crystal	method	remark	result
*CH₃CH(CH₃)NH₂ → *CH₃CH(CH₃)NH + *H on CoSi₂(111) (Si-terminated)	optB88-vdW//rev-vdW-DF2	the same calculation in rev-vdW-DF2 missed its lab check	activation barrier relative to the adsorbed reactant 0.94 eV; transition-state energy relative to the gas-phase reactant -0.32 eV
the reaction CH2NC* → CH2* + CN* on Ni-terminated δ-Ni2Si(100) (axes b < a < c)	RPBE//rev-vdW-DF2	-	activation barrier relative to the adsorbed reactant 0.82 eV